Be2Al6O11 (C2/c) by r2SCAN meta-GGA => formation energy -3.17 eV per atom